Simulation summary

r2SCAN run on ZrTaAlC (P-3m1) finished: absorption of a small sphere in water (400 to 700 nm) = 13 μm²/μm³, absorption of a small sphere in water (700 to 1350 nm) = 5.9 μm²/μm³
r2SCAN run on Ba2Pd3PtSn4 (P-4m2) finished: absorption of a small sphere in water (400 to 700 nm) = 33 μm²/μm³, absorption of a small sphere in water (700 to 1350 nm) = 5.3 μm²/μm³